{"compound": "Pt2CuAg5", "space_group": "#139", "method": "r2SCAN+D3(BJ)-ATM+SOC", "cell volume per atom [A^3/atom]": 15.8}
{"compound": "ScMo5", "space_group": "P4/mmm", "method": "r²SCAN", "bulk resistivity × MFP, c direction [10⁻¹⁶ Ω m²]": 20.06}
{"compound": "GaBAsSb", "space_group": "#9", "method": "HSE06", "formation energy per atom [eV/atom]": -0.01}
{"compound": "Hf3SSe5", "space_group": "#156", "method": "r2SCAN+rVV10", "cell volume per atom [A^3/atom]": 24.7}
{"compound": "Li4Hf2ZnIn5", "space_group": "#139", "method": "PBEsol", "formation energy per atom [eV/atom]": -0.25}
{"compound": "Ca3Sc2O6", "space_group": "#139", "method": "MACE-MPA-0 (machine-learned potential)", "formation energy per atom [eV/atom]": -3.22}
{"compound": "Na2SiSeO6", "space_group": "R3", "system": "+1.5% biaxial strain in the (11-20) plane", "method": "r2SCAN0", "computed Eg (direct) [eV]": 6.609, "ΔE vs. the undeformed cell [meV atom⁻¹]": 3.371, "average in-plane stress (σxx + σyy)/2 (tensile > 0) [GPa]": 3.420}
{"compound": "SnFBr", "space_group": "#12", "system": "at 4 GPa", "method": "r2SCAN+rVV10", "cell volume per atom [A^3/atom]": 19.7}
{"compound": "copper zinc silicon sulfide (Cu2ZnSiS4)", "space_group": "#31", "system": "+0.75% uniaxial strain along [001]", "method": "PBEsol", "computed energy gap [eV]": 1.34, "lab value": "unstrained Cu2ZnSiS4 (wurtz-stannite, Pmn21): band gap = 2.99 eV (indirect, E perpendicular to c, extrapolated to 0 K)"}
{"compound": "Mg2BN2Cl", "space_group": "#15", "method": "HSE06", "computed energy gap [eV]": 4.78}
{"compound": "LaIrAl3", "space_group": "#107", "system": "on the lattice of LaIrGa3", "method": "PBEsol", "avg. NN distance rNN [angstrom]": 2.588, "mean first-shell distance ⟨R⟩ for the Al site [angstrom]": 2.609}
{"compound": "Pb4Se2TeS", "space_group": "#8", "method": "LDA", "VRH shear modulus G [GPa]": 31.68, "VRH-averaged elastic modulus E [GPa]": 79.73, "highest Γ-point phonon frequency of the simulation cell [1/cm]": 176.5, "excess enthalpy over a mechanical mixture of C2/m Pb2SeTe and C2/m Pb2SeS [meV atom⁻¹]": 6.087, "Poisson's ratio (Hill)": 0.258, "longitudinal sound speed in the polycrystalline material [km s⁻¹]": 3.357}